- polar Pca2₁ Hf₀.₅Zr₀.₅O₂ containing Sc on 12.5% of cation sites together with compensating O-site vacancies on 3.12% of O sites, -2% biaxial strain relative to the polar phase's (111) plane, lowest-energy orientation for this phase, one Hf₁₄Zr₁₄Sc₄O₆₂ SQS cell: HSE06 on r2SCAN+rVV10 geometries (remark: not checked against measurements; the polar phase is strongly distorted; the best-oriented polar phase is strongly distorted) E_HOMO − E_HOMO(polar Pca2_1 film), anion-aligned 0.00 eV, ΔEC relative to the polar Pca21 film (aligned at the anions) -0.01 eV
- polar Pca2₁ Hf₀.₅Zr₀.₅O₂ containing Sr on 3.12% of cation sites together with compensating O-site vacancies on 1.56% of O sites, +1% biaxial strain relative to the polar phase's (111) plane, lowest-energy orientation for this phase, one Zr₁₆Hf₁₅SrO₆₃ SQS cell: HSE06 on r2SCAN+rVV10 geometries (remark: not checked against measurements) E_HOMO − E_HOMO(polar Pca2_1 film), anion-aligned 0.00 eV, ΔEC relative to the polar Pca21 film (aligned at the anions) 0.00 eV
- charge-compensated Gd-doped tetragonal HfO₂ (P42/nmc) with Gd on 12.5% of cation sites and vacancies on 3.12% of O sites, -2% biaxial strain relative to the polar phase's (001) plane, lowest-energy orientation for this phase, one Hf₂₈Gd₄O₆₂ SQS cell: HSE06 on r2SCAN+rVV10 geometries (remark: not checked against measurements; the tetragonal cell is distorted, and is tetragonal only on average; 4f levels left out) E_HOMO − E_HOMO(polar Pca2_1 film), anion-aligned 0.03 eV, ΔEC relative to the polar Pca21 film (aligned at the anions) 0.52 eV
- monoclinic (P21/c) Hf0.5Zr0.5O2, clamped to the polar phase's (101) plane at +2% biaxial strain, in its own lowest orientation, one quasi-random Hf16Zr16O64 cell: HSE06 on r2SCAN+rVV10 geometries (remark: not checked against measurements) E_HOMO − E_HOMO(polar Pca2_1 film), anion-aligned -0.19 eV, ΔEC relative to the polar Pca21 film (aligned at the anions) -0.04 eV
- tetragonal (P42/nmc) HfO2 with Y on 6.25% of the cation sites and compensating vacancies on 1.56% of the O sites, clamped to the polar phase's (001) plane at -3% biaxial strain, in its own lowest orientation, one quasi-random Hf30Y2O63 cell: HSE06 on r2SCAN+rVV10 geometries (remark: not checked against measurements) E_HOMO − E_HOMO(polar Pca2_1 film), anion-aligned -0.06 eV, ΔEC relative to the polar Pca21 film (aligned at the anions) 0.77 eV
- monoclinic (P21/c) ZrO2 with Al on 6.25% of the cation sites and Ta on 6.25% of the cation sites, clamped to the polar phase's (001) plane at -2% biaxial strain, in its own lowest orientation, one quasi-random Zr28Al2Ta2O64 cell: HSE06 on r2SCAN+rVV10 geometries (remark: not checked against measurements) E_HOMO − E_HOMO(polar Pca2_1 film), anion-aligned -0.06 eV, ΔEC relative to the polar Pca21 film (aligned at the anions) -0.24 eV